Simulation summary

## clean (110) surface of tungsten, reaction Hf(NMe2)4 → Hf(NMe2)3* + NMe2* (Hf(NMe2)4 = tetrakis(dimethylamido)hafnium) at a full inhibitor layer of ethanol (bound by EtOH → C2H5O* + ½ H2; 6.7 per nm²), simulation cell cross-section 1.48 nm²
r2SCAN+rVV10 results
remark: not checked against measurements; a higher saddle may lie on the way; the inhibitors move aside, over an unknown barrier
saddle-point energy relative to the isolated reactants: 3.13 eV
ΔE‡ (from the adsorbed state): 3.86 eV
E_TS(inhibited) − E_TS(uninhibited), each at its best site: 6.71 eV

## amorphous Si3N4 with 4.3 NH2 and 4.3 NH per nm², etch step (*N)2(*NH)Si(NH2) + HF(g) + HF(g) → (*N)(*NH)SiF(NH2) + *NH + HF(g) (HF breaking the Si-N back bond (to *N), with a second HF as the proton's relay), at the Si that starts bonded to N at 1.71, N at 1.71, N at 1.81 and N at 1.85 Å, whose 1.81 Å bond breaks, 1.16 nm² cell
r2SCAN+rVV10 results
remark: this method missed its lab check on barriers; a higher saddle may lie on the way; its edge-sharing tetrahedra may be unusually reactive; one patch of a glass that a learned potential made; one site of one small amorphous model; the surface is metastable, as it has a lower form
ΔE_TS vs. isolated reactants: -0.32 eV
reverse activation energy relative to the adsorbed products: 1.49 eV